First-principles data

ordered Zr0.25Ti0.75N (Pm-3m, no. 221), Zr-site Mo (MoZr), 1 of 4 replaced by DFT (PBEsol) => density of states within about 0.4 eV of the Fermi level 0.428 states/eV per atom
B2TaNbO8 (I-4m2, no. 119), neutral Ta-on-B antisite defect (TaB) (site 2 of 2), 48-atom supercell, elemental reference states by SevenNet-0 (machine-learned potential) => defect formation energy 3.06 eV
GaInAlN3 (C2/m), (100) surface, 22.5 Å film by DFT (r2SCAN) => ionization energy 6.73 eV
ZnTe (F-43m), neutral Zn-on-Te antisite, 32-atom cell, Te-rich by MACE-MPA-0 (machine-learned potential) => defect formation energy 3.73 eV
ordered Ge0.5Si0.5O2(010) slab (P21/c, no. 14), slab thickness = 6.5 Å by HSE06@PBE => ionization energy 9.88 eV
ordered Mg0.5Zn0.5O(10-10) slab (R-3m, no. 166), slab thickness = 3.5 Å by DFT (PBEsol) => ionization energy 5.47 eV
K2AgBi (Cmcm, no. 63) by DFT (PBE) => lattice constant a 10.79 Å, lattice constant b 8.476 Å, lattice constant c 6.477 Å
LaCoSi, thin film exposing the (100) face, film thickness ~8 Å, plane indexed on the ordered lattice, Ga replacing the outermost Si atoms by hybrid DFT (HSE06) => computed band gap 0.00 eV
Na4MnN2S (P4/mmm, no. 123), neutral S-on-N antisite defect (SN), 32-atom supercell, elemental reference states by MS2 (remark: doubtful: it includes the strain energy of another functional's geometry) => defect formation energy -0.96 eV
MoNbAs2(10-10) slab (P-3m1, no. 164), slab thickness = 11.5 Å by PET-MAD-S 1.6 (machine-learned potential) => surface energy 1.42 J/m2
LiSbTe2 (P-3m1, no. 164), neutral Te monovacancy (VTe), 36-atom supercell, elemental reference states by DFT (r2SCAN) (remark: doubtful: it includes the strain energy of another functional's geometry) => defect formation energy 1.66 eV
NbW6 (Fmmm, no. 69) by AM05 => density of states within about 0.4 eV of the Fermi level 0.422 states/eV per atom